{"formula": "Rb2USCl5", "sg": "#107", "xc": "r2SCAN+U", "atomic volume [Å³/atom]": 31}
{"formula": "BaSn3Te4", "sg": "Cmmm", "xc": "r2SCAN+rVV10 shifted to the HSE06 gap", "long-wavelength refractive index": 4.56, "high-frequency dielectric constant": 20.8, "n(589 nm)": 4.87, "Δn (long-wavelength limit)": 0.154, "birefringence (λ = 589 nm)": 0.840, "absorption threshold for vertical transitions at α = 1 μm⁻¹ [eV]": 0.83}